Calculated properties

WNi<sub>4</sub>Al (F-43m, cubic) was studied in vdW-DF-cx, where its enthalpy of formation equals -0.09 eV atom⁻¹.